Calculated properties

With PBEsol, we obtain for Ba2HfTaO6 (P4/mmm) a formation energy of -3.3 eV per atom.
With HSE06, we obtain for SbPSe (P4/nmm, #129) (remark: doubtful: it relaxed to a cell whose proportions differ from the given one's by over 8%) a calculated band gap of 0.0 eV.
Calculations on Ga$_6$Ba$_4$O$_{12}$S (I-43m, #217) with mBJ yield a median energy of the optical transitions of 11.27 eV.
Calculations on cubic perovskite lead zirconium oxide with r²SCANh+SOC yield a calculated band gap of 3.1 eV.
With PBEsol+DMFT, we obtain for Zn$_2$Nb (I4/mmm, #139) a largest lasting moment of a d shell in the paramagnet of 0.000 μB, a largest instantaneous moment of a d shell of 1.742 μB and a mass enhancement of the quasiparticles of 1.100.
With SCAN+rVV10, we obtain for Hg$_3$Cd$_3$S$_2$Te$_4$ (P3m1, #156) a volume of 31 Å³ per atom.
Calculations on Ni3CuAl3 (R3m) with SevenNet-0 (machine-learned potential) yield a lowest optical phonon at the zone centre (negative if imaginary) of 61.53 cm⁻¹.
With vdW-DF, we obtain for rutile-type iridium(IV) oxide a density of states within about 0.2 eV of the Fermi level of 0.499 states/eV per atom.
Calculations on Pb4Ge3Sn (Cmm2) (+3% biaxial strain in the (100) plane, other dimensions held) with r²SCAN (remark: doubtful) yield an energy relative to the unstrained cell of 14.56 meV/atom.
With r²SCAN, we obtain for ordered Zr$_{0.5}$Ti$_{1.5}$B (P-1, #2) a volume of 14 Å³ per atom.
With LDA, we obtain for Ru3Ge (P63/mmc) a density of states within about 0.2 eV of the Fermi level of 1.501 states/eV per atom.
Calculations on RuCo7 (Pmmm) with BLYP yield a net magnetic moment of 1.4 μB per atom.
Calculations on Ag$_2$SiSeTe$_2$ (Cmc2$_1$, #36) ((100) plane strained biaxially by -1.6%) with PBEsol yield a mean electron effective mass of 0.08 electron masses.
Calculations on GeSSe (Pm, #6) with r²SCAN+rVV10 yield a formation energy of -0.2 eV per atom.
With r²SCAN, we obtain for Cu$_2$O (dicopper oxide) (Imma, #74) ((010) plane strained biaxially by +0.5%) an energy relative to the unstrained cell of 0.017 meV/atom and a mean in-plane stress, positive in tension of 0.294 GPa.
With MACE-MPA-0 (machine-learned potential), we obtain for AgScS$_2$O$_8$ (C2/m, #12) (remark: without LO-TO splitting) a highest zone-center phonon frequency of 1161 cm⁻¹.